Simulation summary

At the HSE06 on r²SCAN+rVV10 geometries level, an unsupported (100) nanosheet comprising 6 cationic layers of orthorhombic Pbcn-ZrO2 (indexed on a 5.0 × 5.6 × 5.2 Å cell, at -1.5% biaxial strain, bare) (remark: not checked against measurements) shows an energy of the equally strained crystal that it was cut from relative to the bulk monoclinic (P21/c) phase without strain of 134.8 meV per cation. According to PBEsol on r²SCAN+rVV10 geometries, a Pca2_1 HfO2 (011) slab in vacuum (8 cation layers) (polar axis c, at +1.5% biaxial strain, bare) (remark: not checked against measurements) has an energy of the equally strained crystal that it was cut from relative to the bulk monoclinic (P21/c) phase without strain of 76.9 meV per cation.